Simulation summary

At the PBEsol level, the band of the N-H stretch of weakly hydrogen-bonded NH2 bonded to Hf and Si (one mode per cell) at the reacting site after the step N-H* + HfCl4 → N-HfCl3* + HCl on NH2-terminated α-cristobalite SiO2(101) (4.9 NH2/nm²) (supercell cross-section 1.6 nm²) (remark: not checked against measurements; one of several forms of this termination; the product may have lower forms; rough, from few k-points) shows an in-plane IR intensity per cell (x + y) of 320 km/mol.